Simulation summary

formula & space group & method & result \\
\hline
Co4As3PSeS3 & R3, No. 146 & PET-OMat-S (machine-learned potential) & elastic constant C44 112.7 GPa; highest zone-centre vibration of the computed cell 382.8 cm⁻¹; energy of mixing from Co4P4SeS3 and Co4As4SeS3 in the R3 structure -4.144 meV/atom; Poisson's ratio (Hill average) 0.205; longitudinal speed of sound in a polycrystal 6.424 km/s; transverse speed of sound in a polycrystal 3.915 km/s \\
PtPdCu6 & P4/mmm, No. 123 & MACE-MPA-0 (machine-learned potential) & elastic constant C44 88.05 GPa; Poisson's ratio (Hill average) 0.329; longitudinal speed of sound in a polycrystal 4.511 km/s; transverse speed of sound in a polycrystal 2.275 km/s; elastic Debye temperature 323.5 K \\
ZrNb5C6 & P4/mmm, No. 123 & PET-MAD-S 1.6 (machine-learned potential) & elastic constant C44 104.0 GPa; Poisson's ratio (Hill average) 0.262; longitudinal speed of sound in a polycrystal 7.773 km/s; transverse speed of sound in a polycrystal 4.415 km/s; elastic Debye temperature 645.6 K \\
CsMgZnBO3Br2 & R3, No. 146 & SevenNet-l3i5 (machine-learned potential) & elastic constant C44 5.35 GPa; Poisson's ratio (Hill average) 0.316; longitudinal speed of sound in a polycrystal 3.580 km/s; transverse speed of sound in a polycrystal 1.855 km/s; elastic Debye temperature 207.0 K \\
Cd3ZnTe4 & R3m & Stillinger-Weber (force field) & elastic constant C44 17.04 GPa; Poisson's ratio (Hill average) 0.309; longitudinal speed of sound in a polycrystal 3.520 km/s; transverse speed of sound in a polycrystal 1.850 km/s; elastic Debye temperature 193.2 K \\
BaCu2InSn & I-4m2 & PET-MAD-S 1.6 (machine-learned potential) & elastic constant C44 36.23 GPa; Poisson's ratio (Hill average) 0.275; longitudinal speed of sound in a polycrystal 3.579 km/s; transverse speed of sound in a polycrystal 1.995 km/s; elastic Debye temperature 230.8 K \\
Fe2Se3 & R-3c, No. 167 & PET-OMat-S (machine-learned potential) & elastic constant C44 87.99 GPa; Poisson's ratio (Hill average) 0.225; longitudinal speed of sound in a polycrystal 5.120 km/s; transverse speed of sound in a polycrystal 3.050 km/s; elastic Debye temperature 396.7 K \\
Lu2AgC & R-3m & MACE-MPA-0 (machine-learned potential) & elastic constant C44 35.50 GPa; Poisson's ratio (Hill average) 0.296; longitudinal speed of sound in a polycrystal 3.533 km/s; transverse speed of sound in a polycrystal 1.903 km/s; elastic Debye temperature 234.8 K \\